Computed values

| crystal | symmetry | system | theory | remark | result |
|---|---|---|---|---|---|
| MoCo2Al | Fm-3m | (110) surface, 6.2 Å film | GGA-PBEsol | - | electronic density of states near the Fermi level (within about 0.2 eV) 0.899 states/eV per atom; DOS spin polarization near EF 8.63 %; maximum atom-resolved spin moment 0.637 μ_B |
| AgSn4 | P4/nbm | (101) surface, 4.4 Å film | HSE06 hybrid DFT | doubtful | electronic density of states near the Fermi level (within about 0.2 eV) 0.299 states/eV per atom |
| WNi3 | I4/mmm | - | HSE06 hybrid DFT | - | electronic density of states near the Fermi level (within about 0.2 eV) 0.512 states/eV per atom; average electron speed at the Fermi level 4.147 10⁵ m/s |
| tetragonal Sn3Te(110) slab | P4/mmm, tetragonal | film thickness 9.2 Å | r²SCAN+SOC | doubtful | electronic density of states near the Fermi level (within about 0.2 eV) 0.438 states/eV per atom |
| tetragonal Fe3PtNi2(110) slab | P4/mmm, tetragonal | film thickness 5.5 Å | GGA-PBEsol | - | electronic density of states near the Fermi level (within about 0.2 eV) 1.049 states/eV per atom; maximum atom-resolved spin moment 3.068 μ_B |
| Mg4AgIn5 | - | (110)-oriented film, roughly 9 Å in thickness, outermost In sites occupied by Sn | r2SCAN meta-GGA | - | electronic density of states near the Fermi level (within about 0.2 eV) 0.351 states/eV per atom |
| BaInGa2Ge | C2 | (100) surface, 9.7 Å film | DFT-LDA | doubtful | electronic density of states near the Fermi level (within about 0.2 eV) 0.375 states/eV per atom |
| Ca4LaSe5 | - | (001)-oriented film, ~15 Å thick ({100} of the parent cubic lattice), outermost Ca replaced by Mg | HSE06 hybrid DFT | - | electronic density of states near the Fermi level (within about 0.2 eV) 0.160 states/eV per atom |